Computed values

According to DFT (PBEsol), monoclinic Ge$_{4}$Se$_{3}$S [No. 8] has a modulus of rigidity (Hill average) of 6.97 GPa, a VRH Young's modulus of 18.63 GPa, a Poisson's ratio (Voigt–Reuss–Hill average) of 0.337, a polycrystalline longitudinal sound velocity of 2.532 km s⁻¹ and a shear sound speed (polycrystalline) of 1.255 km s⁻¹. At the DFT (PBEsol) level, NiAs-type ScTe [P63/mmc] (+1% uniaxial strain along [1-100]) shows a lowest q = 0 optical phonon frequency ν$_{opt}$ (minus sign if imaginary) of 119.7 1/cm. At the TM level, orthorhombic AlPt$_{4}$Ti [No. 65] shows a DOS within ~0.2 eV of E$_{F}$ of 0.434 states/eV per atom. At the DFT (r2SCAN) level, monoclinic PdTlKCl$_{3}$Br [No. 6] shows a calculated VBM–CBM gap of 1.52 eV. According to DFT (r2SCAN), tetragonal AlBP$_{2}$ [No. 115] has a V/N of 15.8 Å³ per atom. At the DFT-LDA level, hexagonal AlCr$_{2}$B [No. 194] (under uniaxial strain of +1.6% in the [11-20] direction, other dimensions fixed) shows a DOS within ~0.2 eV of E$_{F}$ of 0.858 states/eV per atom, a total energy per atom referenced to zero strain of 2.923 meV/atom and an axial stress under uniaxial loading (tensile positive) of 5.150 GPa. According to rVV10, SnAs2Te4 [R-3m] has an E$_{f}$ of -0.08 eV/atom. At the BEEF-vdW level, trigonal Cu$_{2}$ZrLaSb$_{2}$ [No. 164] (remark: doubtful: the average over energy may be far from the value at the Fermi level itself, and can even change the other way) shows a DOS within ~0.2 eV of E$_{F}$ of 0.487 states/eV per atom. According to DFT (r2SCAN), monoclinic CdZnMg$_{2}$Se$_{4}$ [No. 8] (ε$_{biax}$ = +1% in the (010) plane) has a static dielectric constant ε$_{0}$ of 8.3. At the DFT (r2SCAN) level, t-ZrO$_{2}$ (shear strain of +1.5% between the [100] and [001] directions) shows a total energy per atom referenced to zero strain of 0.244 meV/atom and a shear stress component of 0.457 GPa. At the SOGGA level, hexagonal LuSeF [No. 187] (remark: doubtful: it includes the strain energy of another functional's geometry) shows an E$_{f}$ of -2.72 eV/atom. At the DFT (PBEsol) level, orthorhombic Ni$_{5}$V [No. 65] shows an a of 3.489 angstrom, a b-axis lattice constant of 10.38 angstrom, a lattice parameter c of 3.517 angstrom, a density of 8.974 g/cm³ and an avg. NN distance r$_{NN}$ of 2.441 angstrom. According to optB88-vdW+U, ilmenite-type NiMnO$_{3}$ (ε$_{biax}$ = -3% in the (0001) plane) has a largest single-site spin moment (m$_{max}$) of 2.861 Bohr magnetons. In experiments on unstrained NiMnO3 (R-3), the ordered moment is 2.2 μB (for Mn, neutron diffraction). At the DFT-LDA level, Sc2O2S [P-3m1] shows an electron band mass of 0.80 m0. According to optB86b-vdW, trigonal Ti$_{2}$W$_{2}$S$_{7}$Se [No. 156] (ε$_{biax}$ = +1.5% in the (0001) plane) has a DOS within ~0.4 eV of E$_{F}$ of 0.304 states/eV per atom. According to hybrid DFT (HSE06), rhombohedral Zn$_{3}$Cd$_{2}$Se$_{2}$Te$_{3}$ [No. 160] has an E$_{f}$ of -0.67 eV/atom. According to DFT (PBEsol), Cu2Sb-type AlMnGe [No. 129] ((110) biaxial strain, ε$_{∥}$ = +2%, ε$_{⊥}$ = 0) has a lowest q = 0 optical phonon frequency ν$_{opt}$ (minus sign if imaginary) of 118.6 1/cm. At the optPBE-vdW level, HfTaNi4Si4 [Cmmm] (at 20 GPa) shows a V/N of 12.3 Å³ per atom. At the hybrid DFT (HSE06) level, stannite ZnCu$_{2}$GeTe$_{4}$ (-3% strain applied along the [110] axis) shows a calculated VBM–CBM gap of 0.30 eV. According to HISS, cubic Li$_{3}$N [No. 221] has a lowest q = 0 optical phonon frequency ν$_{opt}$ (minus sign if imaginary) of 271.8 1/cm. According to SevenNet-l3i5 (machine-learned potential), MgNbIrNi [F-43m] has an E$_{f}$ of -0.34 eV/atom. At the DFT (r2SCAN) level, orthorhombic SnCuAu$_{4}$ [No. 65] shows a DOS within ~0.2 eV of E$_{F}$ of 0.287 states/eV per atom, an orientationally averaged unscreened plasma frequency of 7.519 eV and a (ρλ)_avg over directions of 10.18 10⁻¹⁶ Ω m². According to DFT-LDA, rhombohedral In$_{2}$PSb [No. 160] has a DOS within ~0.2 eV of E$_{F}$ of 0.051 states/eV per atom, a modulus of rigidity (Hill average) of 25.63 GPa, a VRH Young's modulus of 66.74 GPa, an elastic stiffness coefficient c$_{11}$ of 94.15 GPa, an elastic stiffness coefficient c$_{12}$ of 38.89 GPa and an elastic stiffness coefficient c$_{13}$ of 33.64 GPa. At the DFT (PBEsol) level, tetragonal Bi$_{2}$Ti$_{2}$ZrSc [No. 107] shows an elastic stiffness coefficient c$_{33}$ of 165.2 GPa, an elastic stiffness coefficient c$_{44}$ of 46.27 GPa, a Poisson's ratio (Voigt–Reuss–Hill average) of 0.302, a polycrystalline longitudinal sound velocity of 4.394 km s⁻¹, a shear sound speed (polycrystalline) of 2.341 km s⁻¹ and a Debye temperature derived from elastic moduli of 281.1 K. At the DFT (PBEsol) level, orthorhombic IrNbZr$_{2}$ [No. 40] (using the Ta$_{2}$NbIr cell parameters) shows a dimensionless electron–phonon coupling λ$_{el}$-ph of 0.586 and an electron mean free path at 300 K of 3.130 nm. At the DFT (r2SCAN) level, tetragonal RuLaBN [No. 129] (remark: doubtful) shows a ρ(300 K) of 36.2 μΩ cm. At the DFT (PBEsol) level, Na2ThP2 [P-3m1] (+4.5% uniaxial strain along [0001]) shows a lowest q = 0 optical phonon frequency ν$_{opt}$ (minus sign if imaginary) of 120.2 1/cm, an orientationally averaged electronic relative permittivity ε$_{r}$,∞ of 9.784 and a directionally averaged long-wavelength refractive index of 3.128. According to AM05, orthorhombic Sn$_{2}$CN$_{4}$ [No. 41] has an electron band mass of 0.60 m0. At the DFT (r2SCAN) level, tetragonal SnLi$_{2}$MgTe$_{4}$ [No. 82] (remark: doubtful) shows an electron band mass of 0.61 m0. According to hybrid DFT (HSE06), tetragonal GaAgPdPt [No. 99] has a DOS within ~0.2 eV of E$_{F}$ of 0.217 states/eV per atom and an average electron speed at the Fermi level of 11.29 10⁵ m/s. At the rVV10 level, trigonal HfSeTe [No. 156] (external pressure of 4.5 GPa) shows a V/N of 25.7 Å³ per atom. According to DFT (PBEsol), scheelite-type TcAgO$_{4}$ has a calculated lowest direct band-gap energy E$_{dir}$ of 1.483 eV.